Calculated properties

tetragonal MoSi2 (molybdenum disilicide) (space group I4/mmm), Si interstitial (Si(i))
functional: RPBE + transition-state theory with r2SCAN vibrations
remark: the same calculation in r2SCAN missed its lab check on diffusion in compounds; a lower path may exist
log10 of the defect diffusion coefficient along the c axis in cm²/s at 300 °C: -21.9